Computed values

monoclinic Nb$_3$SnGe$_5$ (space group C2, #5) by DFT-HSE06 -> atomic volume 16.7 Å³/atom
Pd9Pb2Ge (space group P-3m1) by mBEEF (remark: doubtful: it includes the strain energy of another functional's geometry) -> heat of formation -0.34 eV per atom
tetragonal MnCu$_5$As (space group P4/mmm, #123), under 5 GPa pressure by DFT-PBEsol -> calculated VBM–CBM gap 0.00 eV
tetragonal Zr$_8$In$_4$GaSn$_3$ (space group I4/mmm, #139), with the lattice vectors of Zr$_8$In$_4$Al$_3$Ga by vdW-DF2 -> calculated VBM–CBM gap 0.00 eV
tetragonal VRuCo$_2$ (space group P4/mmm, #123) by AM05 -> heat of formation -0.15 eV per atom
orthorhombic Ru$_2$Ni (space group Pnma, #62) by DFT-PBEsol -> atomic volume 12.5 Å³/atom
trigonal InGaAs$_2$ (space group P3m1, #156), +0.8% isotropic strain within the (10$\bar{1}$0) plane by GFN1-xTB (tight binding) -> atomic volume 25.5 Å³/atom
monoclinic TaAs$_2$ (space group C2/m, #12) by DFT-PBEsol -> atomic volume 17.7 Å³/atom